## substitutional N on the O site in amorphous Ga-Zn-O (Ga:Zn = 2:1), original local environment of the O site: 2 Ga at 1.94 and 2.13 Å, 2 Zn at 1.97 and 1.98 Å
DD-PBE0 results
remark: a learned potential made the glass; not checked against measurements, and a related check on crystals missed; a single hole may be bound too weakly; one site in one model
(+/0) level's depth below the conduction band minimum: 2.35 eV
(0/−) level's depth below the conduction band minimum: 2.65 eV
(+/0) level relative to the valence band maximum: 2.08 eV
(0/−) level relative to the valence band maximum: 1.78 eV

## amorphous gallium zinc oxide (Ga:Zn = 5:1 in atomic ratio) with interstitial oxygen, at a site where it rests at charge 0 as a peroxide ion, with O bonded to Zn at 2.05 Å, Ga at 2.11 Å, Ga at 2.34 Å, and O bonded to Ga at 1.83 Å
HSE06 (relaxed in HSE06) results
remark: a learned potential made the glass; not checked against measurements, and a related check on crystals missed; the RPA puts such levels lower in energy; one site in one model
(0/2−) level's depth below the conduction band minimum: 1.63 eV

## substitutional N on the O site in amorphous In-Ga-O (In:Ga = 3:1), parent site O, CN = 4: Ga (1.95 Å), In (2.14, 2.26, 2.45 Å)
HISS results
remark: a learned potential made the glass; not checked against measurements, and a related check on crystals missed; one site in one model
(+/−) level's depth below the conduction band minimum: 1.10 eV
(+/−) level relative to the valence band maximum: 2.15 eV

## O interstitial defect in a low-density amorphous InGaZnO4 network (4.75 g cm⁻³), site relaxing to an O–O peroxide dimer in the 0 charge state, with neighbors Zn at 2.01 Å and In at 2.25 Å on one end, Ga at 1.90 Å and In at 2.27 Å on the other
HSE06 (relaxed in HSE06) results
remark: a learned potential made the glass; not checked against measurements, and a related check on crystals missed; one site in one model; includes a lasting rearrangement of the glass; a lower form of another sort isn't counted
(0/−) level's depth below the conduction band minimum: 0.60 eV
(−/2−) level's depth below the conduction band minimum: 1.43 eV
(0/−) level relative to the valence band maximum: 2.02 eV
(−/2−) level relative to the valence band maximum: 1.19 eV

## amorphous indium gallium oxide (In:Ga = 1:5 in atomic ratio) with interstitial hydrogen, 180-atom cell, configuration 6
HISS results
remark: a learned potential made the glass; not checked against measurements
(+1/-1) transition level below the conduction band minimum (most stable site for each charge state, hydride only for charge -1): -0.23 eV
(+1/-1) charge transition level below the conduction band minimum, between the most stable site of each charge state: -0.16 eV

## interstitial hydrogen in amorphous indium gallium zinc oxide (In:Ga:Zn = 2:1:2), 161-atom cell, configuration 4
HSE06 results
remark: a learned potential made the glass; not checked against measurements; the RPA puts such levels lower in energy; corrected for the glass's own relaxation
(+1/-1) transition level below the conduction band minimum (most stable site for each charge state, hydride only for charge -1): -1.17 eV
(+1/-1) charge transition level below the conduction band minimum, between the most stable site of each charge state: -0.78 eV

## N occupying the oxygen site in amorphous 4:1:1 In-Ga-Zn oxide, parent site O, CN = 4: Zn (2.02 Å), In (2.16, 2.16, 2.39 Å)
DD-PBE0 results
remark: a learned potential made the glass; not checked against measurements, and a related check on crystals missed; one site in one model
(+/−) level's depth below the conduction band minimum: 1.00 eV
(+/−) level relative to the valence band maximum: 1.90 eV

## peroxide-type STH defect (q = +2) in a-InGaZnO (In/Ga/Zn = 2/1/1), at most a few Å from an O site at E_VBM, starting coordination 1 × Zn (r = 1.98 Å) + 3 × In (r = 2.15, 2.17, 2.32 Å)
HSE06 (relaxed in HSE06) results
remark: a learned potential made the glass; not checked against measurements, and a related check on crystals missed; one site in one model
(2+/0) level's depth below the conduction band minimum: 1.14 eV
(2+/0) level relative to the valence band maximum: 1.08 eV

## Cl occupying the oxygen site in a-Ga2O3, O site, d(Ga–O) = 1.86, 1.86, 1.91 Å in the defect-free cell
HISS results
remark: a learned potential made the glass; not checked against measurements; one site in one model; the ion has left its site, so it's more like an interstitial near a neutral vacancy; includes a lasting rearrangement of the glass
(+/−) level's depth below the conduction band minimum: 0.25 eV

## interstitial hydrogen in amorphous indium gallium zinc oxide (In:Ga:Zn = 3:2:1), 174-atom cell, configuration 5
HSE06 results
remark: a learned potential made the glass; not checked against measurements; the RPA puts such levels lower in energy
(+1/-1) transition level below the conduction band minimum (most stable site for each charge state, hydride only for charge -1): -0.95 eV
(+1/-1) charge transition level below the conduction band minimum, between the most stable site of each charge state: -0.52 eV

## holes self-trapped as a peroxide in the +2 charge state in amorphous indium gallium oxide (In:Ga atomic ratio 1:1), on atoms within a few Å of an O site at the top of the valence band, originally bonded to In at 2.00 Å, In at 2.04 Å
HSE06 results
remark: a learned potential made the glass; not checked against measurements, and a related check on crystals missed; one site in one model; includes a lasting rearrangement of the glass
(2+/0) level's depth below the conduction band minimum: 1.51 eV
(2+/0) level relative to the valence band maximum: 0.99 eV

## missing oxygen atom in amorphous In-Zn oxide with an In-to-Zn atomic ratio of 1:1, 162-atom cell, configuration 3
HISS results
remark: a learned potential made the glass; not checked against measurements
(+2/0) charge transition level below the conduction band minimum, between the most stable site of each charge state: -0.16 eV

## F on O's site in amorphous In-Ga-Zn oxide (In:Ga:Zn = 10:1:1), at an O site originally bonded to Zn at 2.03 Å, In at 2.13 Å, In at 2.16 Å, In at 2.37 Å
HSE06 (relaxed in HSE06) results
remark: a learned potential made the glass; not checked against measurements; one site in one model
(+/−) level's depth below the conduction band minimum: -0.64 eV

## substitutional F on the O site in amorphous Ga-Zn-O (Ga:Zn = 1:5), original O-site coordination: 1 Ga + 2 Zn at 1.81, 1.86 and 1.92 Å, respectively
r2SCAN results
remark: a learned potential made the glass; not checked against measurements; one site in one model; in a larger cell the conduction band may take its electrons; the ion has left its site, so it's more like an interstitial near a neutral vacancy
(+/−) level's depth below the conduction band minimum: -0.55 eV

## substitutional N on the O site in amorphous In-Ga-O (In:Ga = 1:2), original O-site coordination: 1 Ga + 2 In at 1.78, 2.05 and 2.12 Å, respectively
HSE06 results
remark: a learned potential made the glass; not checked against measurements, and a related check on crystals missed; a single hole may be bound too weakly; one site in one model
(0/−) level's depth below the conduction band minimum: 0.40 eV
(0/−) level relative to the valence band maximum: 2.41 eV

## interstitial hydrogen in amorphous indium gallium zinc oxide (In:Ga:Zn = 3:1:2), 168-atom cell, configuration 7
HSE06 (relaxed in HSE06) results
remark: a learned potential made the glass; not checked against measurements; the RPA puts such levels lower in energy
(+1/-1) transition level below the conduction band minimum (most stable site for each charge state, hydride only for charge -1): -0.87 eV
(+1/-1) charge transition level below the conduction band minimum, between the most stable site of each charge state: -0.62 eV